compound & system & functional & remark & charge state stable throughout the band gap of Al$_{0.25}$Ga$_{0.75}$N [e] \\
\hline
O_N substitutional at a three-Ga-backed N dangling-bond site near a Si$_3$N$_4$/polar-face Al$_{0.25}$Ga$_{0.75}$N interface & interface 2 (Si$_3$N$_4$ on N-polar Al$_{0.25}$Ga$_{0.75}$N(000$\bar{1}$)), 1.0 Å into the Al$_{0.25}$Ga$_{0.75}$N & HISS & one site in one model; shallow levels aren't counted & 0.00 \\